DFT results

Calculations on a surface Al atom (bonded to 2 F and 2 O, and to C of the adsorbate; 1.0 Å below the adsorbate-free surface's top heavy atom) beside intact adsorbed InMe3 on amorphous Al2O3 with a surface fluorine density of 7.2 nm⁻² (coverage 0.90 per nm²) with HSE06 ΔSCF on r²SCAN+rVV10 geometries (remark: its lab check passed, but had no case like this; one small patch, and a learned potential made the glass; the surface is metastable, as it has a lower form; at best metastable, as a reacted form is lower; a bond of the surface opens) yield a XPS chemical shift of Al 2p3/2 from the substrate component of -0.18 eV. Calculations on a surface Al atom (bonded to 6 Ru and 4 Al, and to C of the adsorbate; level with the adsorbate-free surface's top heavy atom) beside intact adsorbed CH3 on bare (110) face of RuAl (coverage 1.00 per nm²) with r²SCAN ΔSCF on r²SCAN+rVV10 geometries (remark: its lab check passed, but had no case like this) yield a XPS chemical shift of Al 2p3/2 from the substrate component of 0.51 eV, an initial-state contribution to the Al 2p3/2 core-level shift relative to the substrate peak of 0.63 eV and an Al 2p3/2 final-state shift vs. the substrate line of -0.12 eV.